DFT results

We ran scalar-relativistic Hartree-Fock on an isolated Sb⁰–W⁰ atom pair (lowest electronic state found, head-on collision, by centre-of-mass energy) (remark: not checked against measurements; lacks spin-orbit coupling, which matters here) and found that its minimum internuclear distance at a collision energy of 1 eV is 2.246 Å, its minimum internuclear distance at a collision energy of 3 eV is 2.099 Å, its minimum internuclear distance at a collision energy of 10 eV is 1.850 Å, its minimum internuclear distance at a collision energy of 30 eV is 1.582 Å and its minimum internuclear distance at a collision energy of 100 eV is 1.271 Å.
We ran scalar-relativistic LDA on an isolated Co⁰–Au⁰ atom pair (lowest electronic state found, head-on collision, by centre-of-mass energy) (remark: not checked against measurements) and found that its minimum internuclear distance at a collision energy of 1 eV is 1.766 Å, its minimum internuclear distance at a collision energy of 3 eV is 1.693 Å, its minimum internuclear distance at a collision energy of 10 eV is 1.541 Å, its minimum internuclear distance at a collision energy of 30 eV is 1.345 Å, its minimum internuclear distance at a collision energy of 100 eV is 1.095 Å and its minimum internuclear distance at a collision energy of 300 eV is 0.869 Å.
We ran scalar-relativistic LDA on an isolated pair of neutral Pb and Bi atoms (lowest electronic state found, head-on collision, by centre-of-mass energy) (remark: not checked against measurements) and found that its minimum internuclear distance at a collision energy of 300 eV is 1.089 Å, its minimum internuclear distance at a collision energy of 1000 eV is 0.828 Å and its minimum internuclear distance at a collision energy of 3000 eV is 0.616 Å.
When an isolated H⁰–Br⁰ atom pair (lowest electronic state found, head-on collision, by centre-of-mass energy) is calculated with scalar-relativistic Hartree-Fock (remark: not checked against measurements), the minimum internuclear distance at a collision energy of 1 eV is 1.036 Å, the minimum internuclear distance at a collision energy of 3 eV is 0.977 Å, the minimum internuclear distance at a collision energy of 10 eV is 0.853 Å, the minimum internuclear distance at a collision energy of 30 eV is 0.687 Å, the minimum internuclear distance at a collision energy of 100 eV is 0.4711 Å and the minimum internuclear distance at a collision energy of 300 eV is 0.2984 Å.
When an isolated B⁰–Pb⁰ atom pair (lowest electronic state found, head-on collision, by centre-of-mass energy) is calculated with scalar-relativistic LDA (remark: not checked against measurements), the minimum internuclear distance at a collision energy of 300 eV is 0.651 Å, the minimum internuclear distance at a collision energy of 1000 eV is 0.4377 Å and the minimum internuclear distance at a collision energy of 3000 eV is 0.2856 Å.
We ran scalar-relativistic r²SCAN on an isolated pair of neutral N and Se atoms (lowest electronic state found, head-on collision, by centre-of-mass energy) (remark: not checked against measurements) and found that its minimum internuclear distance at a collision energy of 1 eV is 1.312 Å, its minimum internuclear distance at a collision energy of 3 eV is 1.267 Å, its minimum internuclear distance at a collision energy of 10 eV is 1.167 Å, its minimum internuclear distance at a collision energy of 30 eV is 1.022 Å, its minimum internuclear distance at a collision energy of 100 eV is 0.812 Å and its minimum internuclear distance at a collision energy of 300 eV is 0.591 Å.
When an isolated H⁰–Os⁰ atom pair (lowest electronic state found, head-on collision, by centre-of-mass energy) is calculated with scalar-relativistic ωB97M-V (remark: not checked against measurements; lacks spin-orbit coupling, which matters here), the minimum internuclear distance at a collision energy of 1 eV is 1.144 Å, the minimum internuclear distance at a collision energy of 3 eV is 1.075 Å, the minimum internuclear distance at a collision energy of 10 eV is 0.934 Å, the minimum internuclear distance at a collision energy of 30 eV is 0.754 Å and the minimum internuclear distance at a collision energy of 100 eV is 0.545 Å.
When an isolated pair of neutral B and Ne atoms (lowest electronic state found, head-on collision, by centre-of-mass energy) is calculated with scalar-relativistic ωB97M-V (remark: not checked against measurements), the minimum internuclear distance at a collision energy of 1000 eV is 0.2222 Å and the minimum internuclear distance at a collision energy of 3000 eV is 0.1202 Å.
When an isolated Se⁰–Lu⁰ atom pair (lowest electronic state found, head-on collision, by centre-of-mass energy) is calculated with scalar-relativistic CCSD(T) (remark: not checked against measurements), the minimum internuclear distance at a collision energy of 1000 eV is 0.669 Å.
When an isolated Sc⁰–Kr⁰ atom pair (lowest electronic state found, head-on collision, by centre-of-mass energy) is calculated with scalar-relativistic r²SCAN (remark: not checked against measurements), the minimum internuclear distance at a collision energy of 1000 eV is 0.549 Å and the minimum internuclear distance at a collision energy of 3000 eV is 0.3802 Å.
We ran scalar-relativistic PBE0 on an isolated V⁰–Br⁰ atom pair (lowest electronic state found, head-on collision, by centre-of-mass energy) (remark: not checked against measurements) and found that its minimum internuclear distance at a collision energy of 1 eV is 1.756 Å, its minimum internuclear distance at a collision energy of 3 eV is 1.686 Å, its minimum internuclear distance at a collision energy of 10 eV is 1.527 Å, its minimum internuclear distance at a collision energy of 30 eV is 1.308 Å, its minimum internuclear distance at a collision energy of 100 eV is 1.036 Å and its minimum internuclear distance at a collision energy of 300 eV is 0.795 Å.
When an isolated pair of neutral Li and Mg atoms (lowest electronic state found, head-on collision, by centre-of-mass energy) is calculated with scalar-relativistic PBE0 (remark: not checked against measurements), the minimum internuclear distance at a collision energy of 1000 eV is 0.1891 Å and the minimum internuclear distance at a collision energy of 3000 eV is 0.0979 Å.
We ran scalar-relativistic PBE0 on an isolated Ga⁰–I⁰ atom pair (lowest electronic state found, head-on collision, by centre-of-mass energy) (remark: not checked against measurements) and found that its minimum internuclear distance at a collision energy of 1 eV is 1.896 Å, its minimum internuclear distance at a collision energy of 3 eV is 1.818 Å, its minimum internuclear distance at a collision energy of 10 eV is 1.646 Å, its minimum internuclear distance at a collision energy of 30 eV is 1.416 Å, its minimum internuclear distance at a collision energy of 100 eV is 1.131 Å and its minimum internuclear distance at a collision energy of 300 eV is 0.894 Å.
We ran scalar-relativistic PBE0 on an isolated pair of neutral Cr and Ru atoms (lowest electronic state found, head-on collision, by centre-of-mass energy) (remark: not checked against measurements) and found that its minimum internuclear distance at a collision energy of 1000 eV is 0.595 Å and its minimum internuclear distance at a collision energy of 3000 eV is 0.4129 Å.
When an isolated pair of neutral H and P atoms (lowest electronic state found, head-on collision, by centre-of-mass energy) is calculated with scalar-relativistic ωB97M-V (remark: not checked against measurements), the minimum internuclear distance at a collision energy of 1 eV is 0.986 Å, the minimum internuclear distance at a collision energy of 3 eV is 0.927 Å, the minimum internuclear distance at a collision energy of 10 eV is 0.799 Å, the minimum internuclear distance at a collision energy of 30 eV is 0.626 Å, the minimum internuclear distance at a collision energy of 100 eV is 0.401 Å and the minimum internuclear distance at a collision energy of 300 eV is 0.228 Å.
We ran scalar-relativistic ωB97M-V on an isolated pair of neutral Sr and Ba atoms (lowest electronic state found, head-on collision, by centre-of-mass energy) (remark: not checked against measurements) and found that its minimum internuclear distance at a collision energy of 1 eV is 3.387 Å, its minimum internuclear distance at a collision energy of 3 eV is 2.498 Å, its minimum internuclear distance at a collision energy of 10 eV is 2.028 Å, its minimum internuclear distance at a collision energy of 30 eV is 1.664 Å, its minimum internuclear distance at a collision energy of 100 eV is 1.292 Å and its minimum internuclear distance at a collision energy of 300 eV is 0.978 Å.
When an isolated pair of neutral N and Re atoms (lowest electronic state found, head-on collision, by centre-of-mass energy) is calculated with scalar-relativistic LDA (remark: not checked against measurements), the minimum internuclear distance at a collision energy of 300 eV is 0.659 Å, the minimum internuclear distance at a collision energy of 1000 eV is 0.4604 Å and the minimum internuclear distance at a collision energy of 3000 eV is 0.3109 Å.
When an isolated Xe⁰–W⁰ atom pair (lowest electronic state found, head-on collision, by centre-of-mass energy) is calculated with scalar-relativistic Hartree-Fock (remark: not checked against measurements; lacks spin-orbit coupling, which matters here), the minimum internuclear distance at a collision energy of 1 eV is 2.705 Å, the minimum internuclear distance at a collision energy of 3 eV is 2.323 Å, the minimum internuclear distance at a collision energy of 10 eV is 1.963 Å, the minimum internuclear distance at a collision energy of 30 eV is 1.641 Å and the minimum internuclear distance at a collision energy of 100 eV is 1.308 Å.
When an isolated He⁰–Pd⁰ atom pair (lowest electronic state found, head-on collision, by centre-of-mass energy) is calculated with scalar-relativistic r²SCAN (remark: not checked against measurements), the minimum internuclear distance at a collision energy of 1 eV is 1.459 Å, the minimum internuclear distance at a collision energy of 3 eV is 1.281 Å, the minimum internuclear distance at a collision energy of 10 eV is 1.064 Å, the minimum internuclear distance at a collision energy of 30 eV is 0.851 Å, the minimum internuclear distance at a collision energy of 100 eV is 0.621 Å and the minimum internuclear distance at a collision energy of 300 eV is 0.4405 Å.
We ran scalar-relativistic ωB97M-V on an isolated Sc⁰–Ru⁰ atom pair (lowest electronic state found, head-on collision, by centre-of-mass energy) (remark: not checked against measurements) and found that its minimum internuclear distance at a collision energy of 1 eV is 1.546 Å, its minimum internuclear distance at a collision energy of 3 eV is 1.493 Å, its minimum internuclear distance at a collision energy of 10 eV is 1.380 Å, its minimum internuclear distance at a collision energy of 30 eV is 1.222 Å, its minimum internuclear distance at a collision energy of 100 eV is 1.003 Å and its minimum internuclear distance at a collision energy of 300 eV is 0.799 Å.
We ran scalar-relativistic Hartree-Fock on an isolated pair of neutral Na atoms (lowest electronic state found, head-on collision, by centre-of-mass energy) (remark: not checked against measurements) and found that its minimum internuclear distance at a collision energy of 1000 eV is 0.328 Å and its minimum internuclear distance at a collision energy of 3000 eV is 0.1956 Å.
When an isolated F⁰–K⁰ atom pair (lowest electronic state found, head-on collision, by centre-of-mass energy) is calculated with scalar-relativistic LDA (remark: not checked against measurements), the minimum internuclear distance at a collision energy of 1 eV is 1.423 Å, the minimum internuclear distance at a collision energy of 3 eV is 1.364 Å, the minimum internuclear distance at a collision energy of 10 eV is 1.215 Å, the minimum internuclear distance at a collision energy of 30 eV is 0.993 Å, the minimum internuclear distance at a collision energy of 100 eV is 0.761 Å and the minimum internuclear distance at a collision energy of 300 eV is 0.572 Å.
We ran scalar-relativistic PBE0 on an isolated pair of neutral Sr and Rh atoms (lowest electronic state found, head-on collision, by centre-of-mass energy) (remark: not checked against measurements) and found that its minimum internuclear distance at a collision energy of 1 eV is 1.783 Å, its minimum internuclear distance at a collision energy of 3 eV is 1.702 Å, its minimum internuclear distance at a collision energy of 10 eV is 1.554 Å, its minimum internuclear distance at a collision energy of 30 eV is 1.365 Å, its minimum internuclear distance at a collision energy of 100 eV is 1.126 Å and its minimum internuclear distance at a collision energy of 300 eV is 0.906 Å.
We ran scalar-relativistic MP2 on an isolated Be⁰–Bi⁰ atom pair (lowest electronic state found, head-on collision, by centre-of-mass energy) (remark: not checked against measurements; lacks spin-orbit coupling, which matters here) and found that its minimum internuclear distance at a collision energy of 1 eV is 1.859 Å, its minimum internuclear distance at a collision energy of 3 eV is 1.684 Å, its minimum internuclear distance at a collision energy of 10 eV is 1.438 Å, its minimum internuclear distance at a collision energy of 30 eV is 1.151 Å and its minimum internuclear distance at a collision energy of 100 eV is 0.858 Å.